Computed values

Within RPBE//rev-vdW-DF2, the reaction Ru(C6H6)(chd)* + O* → Ru(cyclo[CH2CHCHCHCHCH])(C6H6)* + OH* on Ru(0001) precovered with 5.0 O per nm² (1.59 nm² cell, chd: 1,3-cyclohexadiene) is found to have an activation barrier with respect to the separately adsorbed reactants of 0.92 eV. the reaction MoOF₄* + B* → MoOF₃* + BF* on Mo(110) precovered with 23.2 B per nm² (simulation cell of 1.12 nm² in the surface plane) was studied in rev-vdW-DF2 (remark: this method missed its lab check on clean surfaces' barriers; the barrier may be too high, as the path starts above the reactants' lowest state; the barrier may be too low, as DFT didn't follow the whole path; DFT didn't follow the whole path), where its activation barrier with respect to the separately adsorbed reactants equals 0.70 eV.